DFT results

Formula; System; Functional; Remark; ¹⁷O C_Q [MHz]
amorphous form of InGaZnO4; O atom (bonded to 2 In and 1 Ga at 1.84 to 2.12 Å), no defects, quench #6; HSE06 on r2SCAN geometries; "such values missed their lab check; a learned potential made the glass"; 4.53